Computed values

1. ZrCo3Ge3 in P21/m: r2SCAN volume 14.9 Å³/atom